{"formula": "dried non-crystalline SiO₂ with strained, surface-exposed Si and free OH at an areal density of 1.4 nm⁻²", "case": "C atom (bonded to 2 C and N) of intact adsorbed aniline, adsorbed at a surface density of 0.69 × 10¹⁴ per cm²", "xc": "r²SCAN+rVV10", "remark": "one small patch, and a learned potential made the glass; the surface is metastable, as it has a lower form", "bond length C-C [Å]": 1.39, "bond length C-N [Å]": 1.47, "height above the adsorbate-free surface's top heavy atom [Å]": 0.3}
{"formula": "gaseous SeEtF", "case": "name: ethylfluoroselenium", "xc": "PBE0-D3(BJ)//ωB97X-D3(BJ)", "remark": "not checked against measurements", "vertical ionization energy [eV]": 8.84, "adiabatic ionization energy [eV]": 8.72, "adiabatic electron affinity [eV]": 0.90, "anion vertical detachment energy [eV]": 2.45}
{"formula": "low-density a-InGaZnO₄ (5.53 g/cm³) with interstitial H", "case": "model 5 (168 atoms/cell), Fermi level at E_C, reservoir ½H₂", "xc": "HSE06 (relaxed in HSE06)", "remark": "a learned potential made the glass; not checked against measurements; includes a lasting rearrangement of the glass", "formation energy at the most stable site (charge -1, as a hydroxyl beside two trapped electrons) [eV]": -0.52}
{"formula": "gas-phase dissociation CF2=CFCH=CH2 → CH2CCFCF2 + H", "case": "parent molecule: 1,1,2-trifluoro-1,3-butadiene", "xc": "ωB97M-V//ωB97X-D3(BJ)", "remark": "not checked against measurements", "bond dissociation energy at 0 K [eV]": 4.45}